Simulation summary

Crystal; System; Functional; Remark; Zero-point vibrational energy (ZPVE) correction to the forward barrier height, with H [eV]; ZPE(TS) − ZPE(initial state), D isotope [eV]; ΔZPE‡_rev (H) [eV]; Zero-point contribution to the barrier of the back reaction with deuterium [eV]; ZPE correction to the reaction energy (H) [eV]; Zero-point energy contribution to ΔE of reaction, with deuterium [eV]
vacant O site near the interface of orthorhombic-phase Hf₀.₅Zr₀.₅O₂(100) on amorphous SiO₂; 5.0 Å into the amorphous SiO2 from interface 1, total charge 0, reaction: Si-Si + HF → Si-F + H-Si; r²SCAN; "one path at one site in one model; may include a change elsewhere in the stack; only H's modes are counted; not checked against measurements"; -0.147; -0.104; -0.106; -0.075; -0.041; -0.029